Computed values

We ran EAM (force field) on AgAl (P-6m2, No. 187) (biaxial ε_∥ = -2%, (0001) plane) (remark: doubtful: it relaxed to a cell whose proportions differ from the given one's by over 8%) and found that its E(ε) − E(0) is 9.724 meV atom⁻¹ and its mean in-plane stress σ_∥ (positive = tensile) is -4.858 GPa.
We ran DFT-PBEsol on BBrN2Sr2 (R-3m, No. 166) (biaxial ε_∥ = -2%, (0001) plane) and found that its E(ε) − E(0) is 5.376 meV atom⁻¹ and its mean in-plane stress σ_∥ (positive = tensile) is -1.997 GPa.
When Cd2Zn8S8TeSe (Pm) (-1.5% uniaxial strain along [100]) is calculated with PET-OMat-S (machine-learned potential), the E(ε) − E(0) is 1.117 meV atom⁻¹ and the σ (uniaxial, tension positive) is -1.046 GPa.
When Sc2PCl3 (P4/mmm) (+3% uniaxial strain along [110], other dimensions held) is calculated with PET-MAD-S 1.6 (machine-learned potential), the E(ε) − E(0) is 7.920 meV atom⁻¹ and the σ (uniaxial, tension positive) is 3.576 GPa.
We ran Stillinger-Weber (force field) on ordered HgS0.5Te0.5 (P3m1, No. 156) (uniaxial [0001] strain of +2%, laterally clamped) and found that its E(ε) − E(0) is 2.906 meV atom⁻¹ and its σ (uniaxial, tension positive) is 1.599 GPa.
When Co2FeMnNi4 (Pmm2, No. 25) (+1% biaxial strain parallel to (010), zero out-of-plane strain) is calculated with PET-OMat-S (machine-learned potential), the E(ε) − E(0) is 2.568 meV atom⁻¹ and the mean in-plane stress σ_∥ (positive = tensile) is 3.635 GPa.
We ran Tersoff (force field) on silica (SiO2) (Pna21, No. 33) (under uniaxial strain of +2.4% in the [001] direction) and found that its E(ε) − E(0) is 2.671 meV atom⁻¹ and its σ (uniaxial, tension positive) is 2.319 GPa.
When AlLa2O6Ru (I4/m, No. 87) (uniaxial [001] strain of +2.4%, laterally clamped) is calculated with MACE-MPA-0 (machine-learned potential), the E(ε) − E(0) is 6.080 meV atom⁻¹ and the σ (uniaxial, tension positive) is 6.563 GPa.
When CuNaS (P4/nmm, No. 129) (biaxial ε_∥ = +1%, (001) plane) is calculated with PET-MAD-S 1.6 (machine-learned potential), the E(ε) − E(0) is 1.054 meV atom⁻¹ and the mean in-plane stress σ_∥ (positive = tensile) is 0.983 GPa.
We ran DFT-PBE on 27R-silicon carbide (uniaxial [1-100] strain of +1.5%, laterally clamped) and found that its E(ε) − E(0) is 3.464 meV atom⁻¹ and its σ (uniaxial, tension positive) is 7.075 GPa.
We ran AM05 on Ag5As (R32, No. 155) (biaxial ε_∥ = +1.6%, (0001) plane) (remark: doubtful: it includes the strain energy of another functional's geometry) and found that its E(ε) − E(0) is 3.544 meV atom⁻¹.
We ran CHGNet 0.3.0 (machine-learned potential) on GeSi3C6 (Cm) (+2.4% biaxial strain in the (010) plane, other dimensions held) (remark: doubtful: it relaxed to a cell whose proportions differ from the given one's by over 8%) and found that its E(ε) − E(0) is 21.06 meV atom⁻¹ and its mean in-plane stress σ_∥ (positive = tensile) is 13.97 GPa.
When InN6Sc2Y3 (Cm, No. 8) (biaxial ε_∥ = -2%, (001) plane) is calculated with SevenNet-l3i5 (machine-learned potential), the E(ε) − E(0) is 11.76 meV atom⁻¹ and the mean in-plane stress σ_∥ (positive = tensile) is -7.127 GPa.
When ZnGaPS (R3m) (-1.5% biaxial strain in the (0001) plane) is calculated with DFT (LDA), the E(ε) − E(0) is 5.447 meV atom⁻¹ and the mean in-plane stress σ_∥ (positive = tensile) is -2.990 GPa.
When ordered Si0.5Sn0.5 (R3m, No. 160) (under uniaxial strain of -2.25% in the [11-20] direction) is calculated with MACE-MPA-0 (machine-learned potential), the E(ε) − E(0) is 2.604 meV atom⁻¹ and the σ (uniaxial, tension positive) is -1.342 GPa.
When La3NbO7 (Cmcm, No. 63) (uniaxial [100] strain of -4.5%, laterally clamped) is calculated with MACE-MPA-0 (machine-learned potential), the E(ε) − E(0) is 25.93 meV atom⁻¹ and the σ (uniaxial, tension positive) is -12.31 GPa.